Calculated properties

formula & symmetry & case & observed & method & remark & result \\
\hline
W2PtCuAl8 & P4/mmm & neutral W vacancy (next to 8 Al and 2 Pt), 24-atom cell & - & WC+SOC & - & mean density of states in a window of roughly ±0.4 eV centred on E_F 0.362 states/eV per atom \\
YScInN3 & No. 44 & (010) surface, slab thickness = 9.5 Å & - & HSE06 & - & calculated smallest direct gap 2.594 eV \\
TaMoS4 & No. 164 & - & - & PBE+D3(BJ) & - & lattice constant a 3.228 angstrom; cell length c 24.01 angstrom \\
CsRb4Ca2As3 & No. 139 & - & - & PET-MAD-S 1.6+D3(BJ) (machine-learned potential) & - & V/N 35.8 Å³/atom \\
ordered In0.5Ga0.5S0.5Se0.5 & No. 160 & N(S) center (next to 3 In), 1 out of 8 & - & r2SCAN+D3(BJ) & - & highest spin moment of any atom 0.455 μ_B \\
Ta3Mn3Sb2 & No. 25 & v(Mn)⁰ center (14-fold site), 32 atoms/cell & - & PBE & - & mean density of states in a window of roughly ±0.4 eV centred on E_F 0.785 states/eV per atom; electron spin polarization in an energy window around E_F 7.64 %; total spin magnetic moment of the cell 20.26 μ_B; highest spin moment of any atom 2.447 μ_B \\
Co & Fm-3m & (111) surface, 12.0 Å film & Co (fcc, Fm-3m): work function 5 eV & PBEsol & - & electron work function 5.20 eV \\
ordered Sn0.375Si0.125Ge0.5 & No. 156 & - & - & PBEsol & - & mean density of states in a window of roughly ±0.4 eV centred on E_F 0.098 states/eV per atom \\
InGaAlP3 & P3m1 & (11-20) surface, 5.9 Å film & - & PBEsol & - & ionization potential (IP) 5.46 eV \\
t-ZrO2 & - & (100) surface, slab thickness = 5.4 Å & ZrO2 (tetragonal, P42/nmc): mean surface energy 0.9 J/m² (powder, nanostructure, surface enthalpy, nanocrystalline, area from XRD crystallite size, oxide melt solution calorimetry) & PBEsol & - & E_surf 1.76 J/m2 \\
SrCaIr3O8 & No. 160 & - & - & PBE & - & mean density of states in a window of roughly ±0.4 eV centred on E_F 0.468 states/eV per atom \\
Cs3BrI2 & No. 65 & (100) surface, slab thickness = 6.3 Å & - & PBE+D3(BJ) & doubtful: it includes the strain energy of another functional's geometry & E_surf 0.22 J/m2 \\
ordered AlTe0.5Se0.5 & No. 160 & freestanding sheet, layer count 2 & - & LDA+SOC & doubtful & conduction band minimum below the vacuum level 4.31 eV \\
L10 NiAu & - & (110) surface, slab thickness = 4.2 Å & - & PBE & - & net spin moment 0.30 μB per atom \\
Ta3Mo & No. 225 & - & - & PBE & - & mean density of states in a window of roughly ±0.4 eV centred on E_F 1.066 states/eV per atom; polycrystalline shear modulus in the Voigt-Reuss-Hill approximation 64.13 GPa; Young's modulus E in the Hill approximation 174.6 GPa; ΔE_mix vs. Im-3m Mo and Im-3m Ta -64.98 meV/atom; Poisson's ratio (Voigt–Reuss–Hill average) 0.361; polycrystalline longitudinal sound velocity 4.419 km s⁻¹ \\
In2SbBi & - & (11-20) film, about 7 Å thick ({110} on the underlying cubic axes) & - & LDA & - & conduction band minimum below the vacuum level 4.46 eV \\
MoAs & No. 194 & N(i)⁰ center, 32 atoms/cell & - & PBEsol & - & displacement d_max of the most displaced host atom 0.417 angstrom \\
LuScSi2O7 & No. 5 & Ca(Sc) center, 1 out of 4 & - & RPBE & - & total spin magnetic moment of the cell 0.998 μ_B; highest spin moment of any atom 0.121 μ_B \\
SnPtTe4 & No. 10 & Sb(Sn) center, 1 out of 4 & - & r2SCAN & - & mean density of states in a window of roughly ±0.4 eV centred on E_F 0.382 states/eV per atom \\
pyrochlore La2Ti2O7 & - & Nb(Ti) center, 1 out of 8 & undoped La2Ti2O7 (P21): optical gap 4.0 eV & HSE03 & - & calculated largest gap near E_F 3.502 eV; calculated HOMO-LUMO gap 0.543 eV; total spin magnetic moment of the cell 1 μ_B; highest spin moment of any atom 0.623 μ_B \\
ordered Zr0.25Ti1.75N & No. 38 & v(N)⁰ center (site 1 of 3), 24 atoms/cell & - & PBE & - & mean radial displacement of the defect's first coordination shell (positive outward) 0.031 angstrom; displacement d_max of the most displaced host atom 0.054 angstrom \\
ordered Hf0.5Ti0.5Si & No. 31 & (100) surface, slab thickness = 7.4 Å & - & revPBE & - & electron work function 3.43 eV \\
NiAg & - & film, in (110) orientation,, t ≈ 8 Å, outermost Ag atoms replaced with Au & - & PBE & - & electron work function 5.11 eV \\
Ti2N2O & No. 36 & (010) surface, slab thickness = 9.0 Å & - & PBEsol & - & ionization potential (IP) 4.70 eV \\